DFT results

With r2SCAN+rVV10, we obtain for a free-standing (010) slab of polar orthorhombic (Pca21) ZrO₂ with 6 cation layers (polar axis: c, adsorbed H₂O: 2 per face, cell area: 27 Å²) (remark: not checked against measurements) a cation interlayer relaxation Δd_1,2 vs. bulk (counted from the surface inward, top and bottom averaged) of -1.5 %, a cation interlayer relaxation Δd_2,3 vs. bulk (counted from the surface inward, top and bottom averaged) of 0.1 % and a cation interlayer relaxation Δd_3,4 vs. bulk (counted from the surface inward, top and bottom averaged) of -0.4 %. Calculations on a free-standing (110) slab of polar orthorhombic (Pca21) HfO₂ with 8 cation layers (polar axis: c, adsorbed H₂O: 5 per face, cell area: 36 Å²) with r2SCAN+rVV10 (remark: not checked against measurements; some molecules are loosely bound and turn easily; sensitive to the arrangement of H) yield a cation layer 1–2 spacing change vs. bulk (layer 1 on the higher-E_vac side) of 0.8 %, a cation layer 2–3 spacing change vs. bulk (layer 1 on the higher-E_vac side) of -0.9 %, a cation layer 3–4 spacing change vs. bulk (layer 1 on the higher-E_vac side) of 1.3 %, a cation layer 4–5 spacing change vs. bulk (layer 1 on the higher-E_vac side) of -0.7 %, a cation layer 5–6 spacing change vs. bulk (layer 1 on the higher-E_vac side) of 1.3 % and a cation layer 6–7 spacing change vs. bulk (layer 1 on the higher-E_vac side) of -1.0 %. With r2SCAN+rVV10, we obtain for a free-standing (-101) slab of monoclinic (P21/c) Hf₀.₅Zr₀.₅O₂ with 8 cation layers (interleaved Hf and Zr planes, top and bottom surfaces each with 1 H₂O adsorbed per 35 Å² cell) (remark: not checked against measurements) a cation interlayer relaxation Δd_1,2 vs. bulk (counted from the surface inward, top and bottom averaged) of -5.8 %, a cation interlayer relaxation Δd_2,3 vs. bulk (counted from the surface inward, top and bottom averaged) of 3.7 %, a cation interlayer relaxation Δd_3,4 vs. bulk (counted from the surface inward, top and bottom averaged) of 0.4 % and a cation interlayer relaxation Δd_4,5 vs. bulk (counted from the surface inward, top and bottom averaged) of 0.0 %.